Na4BrF3 (space group Pm-3m)
functional: SCAN+rVV10
remark: doubtful: the cell and its end members may not have kept one structure
energy of mixing from NaF and NaBr in the Fm-3m structure: 242.9 meV/atom